First-principles data

## amorphous InGaZnO$_4$ quenched at 270 K/ps, O atom (bonded to 2 Ga and 1 Zn; 3.25 Å from the defect) at interstitial H (charge -1; as a hydroxyl; nearest metals Zn at 2.4 Å, Ga at 2.4 Å, Ga at 2.5 Å, In at 2.7 Å and Zn at 2.7 Å)
LAK on r2SCAN geometries results
remark: such values missed their lab check; a learned potential made the glass; the structure isn't a minimum in HSE06; it may ionize in a larger cell; metals trap two of the electrons, and in HSE06 such forms are almost never as stable as charge +1
NQCC C_Q for ¹⁷O: 4.87 MHz